| Formula | Symmetry | Case | Method | Remark | Static dielectric constant | measured |
|---|---|---|---|---|---|---|
| CdZn3S3Se | R3m | uniaxial [0001] strain of -1.5%, laterally clamped | DFT (PBEsol) | - | 9.5 | - |
| HfSnO4 (hafnium tin oxide) | Cmmm | under biaxial strain of -2.25% in the (001) plane, other dimensions fixed | DFT (PBEsol) | - | 16.2 | - |
| MgZnO2 (magnesium zinc oxide) | R-3m | - | DFT (PBE) | - | 18.2 | - |
| ZrTi3O8 | C222 | - | DFT (PBEsol) | doubtful | 94.4 | - |
| PbLaAlO4 (lead lanthanum aluminum oxide) | I4mm | - | DFT (PBEsol) | - | 48.0 | - |
| sodalite-type magnesia | - | (001) plane strained biaxially by -1% | DFT (PBE) | - | 4.6 | unstrained MgO (Fm-3m): static permittivity 9.8 (bulk) |
| Ba2ZrHfO6 (barium zirconium hafnium oxide) | P4/mmm | - | DFT (PBEsol) | - | 53.4 | - |
| zinc-blende beryllium sulphide | - | - | DFT (PBEsol) | - | 7.3 | - |
| Mg2ZnO3 (magnesium zinc oxide) | P-3m1 | [0001] axis strained uniaxially by -1.2% | RPBE+D4 | - | 14.5 | - |
| Cu2BrI | Pmc21 | - | DFT (PBE) | doubtful | 10.8 | - |
| Ga2NbSbO8 | Cm | in the Al2NbSbO8 lattice | r2SCAN meta-GGA | - | 13.6 | - |
| ScAl5N6 (scandium aluminum nitride) | C2/m | - | DFT (PBEsol) | - | 23.6 | - |
| Ba2ZrSnO6 (barium zirconium tin oxide) | P4/mmm | (110) plane strained biaxially by +2.4% | DFT (PBEsol) | - | 42.6 | - |
| InAlP2 (indium aluminum phosphide) | P-4m2 | [001] axis strained uniaxially by +1.6% | DFT (PBEsol) | - | 12.2 | - |
| GaAlO3 (gallium aluminum oxide) | R3m | - | PBE+D3(BJ) | - | 10.8 | - |
| α-quartz beryllium difluoride | P3121 | - | DFT (PBE) | - | 3.4 | - |